DFT results

crystal, system, theory, remark, transition level above valence band of 4H-SiC (+1/-1) [eV]
H interstitial near the 4H-SiC(11-20)/nitrided SiO2 interface, "site in a-SiO2 at 2.3 Å from interface no. 1, bound to 1 N in the +1 state and to 1 Si in the -1 state", HISS, one site in one model; its depth differs with its charge; the same calculation in HSE06 missed its lab check, 3.14